1. wurtzite CdO, +2% [11-20] uniaxial strain, lateral dimensions fixed: DFT (LDA) strain-induced change in total energy 2.835 meV atom⁻¹, longitudinal stress in uniaxial tension (+) or compression (−) 3.013 GPa
2. BaCu3O4 [#65], uniaxial strain ∥ [100]: -2.25%: PET-OMat-S (machine-learned potential) strain-induced change in total energy 4.628 meV atom⁻¹, longitudinal stress in uniaxial tension (+) or compression (−) -4.189 GPa
3. AlCd4GaPd2 [#187], (0001) biaxial strain, ε = +2.4%: DFT-r2SCAN (remark: doubtful) strain-induced change in total energy 12.06 meV atom⁻¹
4. CdPb2S4Sn [#99], (001) biaxial strain, ε = +1%: DFT-r2SCAN strain-induced change in total energy 1.846 meV atom⁻¹, mean in-plane normal stress in the tension-positive convention 1.282 GPa
5. La2NiSb [#62], +2% [001] uniaxial strain, lateral dimensions fixed: PET-OMat-S (machine-learned potential) strain-induced change in total energy 2.091 meV atom⁻¹, longitudinal stress in uniaxial tension (+) or compression (−) 1.180 GPa
6. CdMgSeTe [#160], (10-10) biaxial strain, ε = -2%: DFT-PBEsol strain-induced change in total energy 4.860 meV atom⁻¹, mean in-plane normal stress in the tension-positive convention -1.224 GPa
7. C3GeSi7Sn [#8], (001) biaxial strain, ε = -4.5%: PET-OMat-S (machine-learned potential) strain-induced change in total energy 43.47 meV atom⁻¹, mean in-plane normal stress in the tension-positive convention -9.637 GPa
8. AlGa4InN6 [#146], (11-20) biaxial strain, ε = +2%: DFT-r2SCAN strain-induced change in total energy 10.43 meV atom⁻¹, mean in-plane normal stress in the tension-positive convention 7.077 GPa